Simulation summary

| crystal | symmetry | case | theory | remark | result |
|---|---|---|---|---|---|
| baddeleyite-type HfO2 | - | Sr_Hf–Ti_Hf pair, charge -2, atom: Sr with 7 O at 2.28 to 2.50 Å, part of the defect | r2SCAN ΔSCF | such values missed their lab check, which had only other elements | Sr 3d core-level binding energy shift relative to substitutional Sr on the Hf site in charge state -2 0.33 eV; initial-state component of the Sr 3d XPS chemical shift, referenced to strontium substituting for hafnium in the -2 charge state 0.33 eV; final-state screening term in ΔE_B(Sr 3d) relative to Sr_Hf(q = -2) 0.00 eV |
| monoclinic ZrO2 | P21/c, monoclinic | Sr_Zr–H_i pair, charge -1, atom: Sr with 7 O at 2.29 to 2.46 Å, part of the defect | r2SCAN ΔSCF | such values missed their lab check, which had only other elements | Sr 3d core-level binding energy shift relative to substitutional Sr on the Zr site in charge state -2 0.33 eV; initial-state component of the Sr 3d XPS chemical shift, referenced to strontium substituting for zirconium in the -2 charge state 0.29 eV; final-state screening term in ΔE_B(Sr 3d) relative to Sr_Zr(q = -2) 0.04 eV |